DFT results

With DD-r2SCAN, we obtain for the S_N defect in β-N₄Si₃ (N sublattice position coordinated by 3 Si atoms, mean separation 1.74 Å, total spin magnetization 0 μB (charge state -1), 1 μB (charge state -2), metastable state of the -1 defect) (remark: it has rearranged away from the named sites; one charge is never the lowest (negative U); such barriers missed their lab check, and real ones can be far lower) an activation barrier for capture of an electron at charge -1, Marcus model of 0.11 eV.
Calculations on Se on O's site in α-Al2O3 (R-3c) (net spin 0 μB at charge +2 and 1 μB at charge +1) with HISS (remark: one charge is never the lowest (negative U); a lower electronic state was found; one vibration describes it poorly; such barriers missed their lab check, and real ones can be far lower) yield an activation barrier for capture of an electron at charge +2, Marcus model of 1.25 eV, a classical hole capture barrier at charge +1 from the configuration coordinate diagram of 0.09 eV and a nonradiative hole capture barrier in the Marcus approximation, charge state +1 before capture of 0.01 eV.
Calculations on Ru on Zr's site in monoclinic ZrO2 (P21/c) (net spin 1 μB at charge -3 and 0 μB at charge -4, in a metastable form at charge -3) with HISS (remark: one charge is never the lowest (negative U); a lower electronic state was found; the carrier changes its orbital on the way; one vibration describes it poorly; the host also self-traps holes; such barriers missed their lab check, and real ones can be far lower) yield a nonradiative hole capture barrier in the Marcus approximation, charge state -4 before capture of 1.87 eV.
Calculations on the V_Ga defect in beta-Ga₂O₃ (C2/m, No. 12) (Ga sublattice position coordinated by 4 O atoms, mean separation 1.84 Å, total spin magnetization 3 μB (charge state +2), 2 μB (charge state +1)) with HSE06 (remark: the same atoms are lower as another defect; the spin is unsure; the host also self-traps holes; from an extrapolated curve; such barriers missed their lab check, and real ones can be far lower) yield a nonradiative hole capture barrier in the Marcus approximation, charge state +1 before capture of 0.16 eV.
Calculations on the V_O–V_O pair in GaInO₄Zn (P2/m, No. 10) (cation-ordered structure, O site coordinated by 3 In + 1 Zn (mean distance 2.12 Å) and O site coordinated by 3 In + 1 Zn (mean distance 2.12 Å), total magnetic moment 1 μB for q = +1 and 0 μB for q = 0, metastable configuration at q = 0) with HSE06 (remark: one charge is never the lowest (negative U); from an extrapolated curve; such barriers missed their lab check, and real ones can be far lower) yield an activation barrier for capture of an electron at charge +1, Marcus model of 0.22 eV and a nonradiative hole capture barrier in the Marcus approximation, charge state 0 before capture of 0.98 eV.
Calculations on the Auᵢ defect in diamond cubic Si (total spin moment of 1 μB in the 0 charge state and 0 μB in the -1 charge state, with a metastable structure in the 0 charge state) with r2SCAN (remark: one charge is never the lowest (negative U); the carrier changes its orbital on the way; one vibration describes it poorly; from an extrapolated curve; such barriers missed their lab check, and real ones can be far lower) yield an activation barrier for capture of an electron at charge 0, Marcus model of 0.21 eV and a nonradiative hole capture barrier in the Marcus approximation, charge state -1 before capture of 0.01 eV.
Calculations on the Ni_C defect in cubic diamond (C) (N↑ − N↓ equivalent to 3 μB at q = -1 and 2 μB at q = -2) with HSE06 (remark: such barriers missed their lab check, and real ones can be far lower) yield an activation barrier for capture of an electron at charge -1, Marcus model of 0.22 eV.
With HSE06, we obtain for the S_O defect in monoclinic HfO₂ (P2₁/c, No. 14) (O sublattice position coordinated by 3 Hf atoms, mean separation 2.08 Å, total spin magnetization 0 μB (charge state +6), 1 μB (charge state +5), metastable state of the +5 defect) (remark: it has rearranged away from the named sites; the same atoms are lower as another defect; one charge is never the lowest (negative U); an unsure charge correction; the carrier changes its orbital on the way; such barriers missed their lab check, and real ones can be far lower) an activation barrier for capture of an electron at charge +6, Marcus model of 0.06 eV.